DFT results

We ran rev-vdW-DF2 on scission of surface-bound SiH₂OCH(CH₃)₂ into surface-bound CH₃CH(CH₃)O and SiH₂ on the Si/Ti termination of Ti₅Si₃(0001) (remark: the program warned about an electronic state; the barrier may be too low, as DFT didn't follow the whole path) and found that its breaking O-Si bond distance at the TS is 2.44 Å, its rigid-slab imaginary frequency at the first-order saddle point, given as a positive number is 111 1/cm, its net charge on the adsorbate at the saddle point (Bader partitioning) is -0.96 e and its E_ZPE(TS) − E_ZPE(IS) is -0.04 eV.